Simulation summary

hybrid DFT (HSE06) run on CuCdSi3As5 in P1 finished: theoretical Eg = 1.30 eV
hybrid DFT (HSE06) run on NbSeCl in P63mc finished: theoretical Eg = 1.49 eV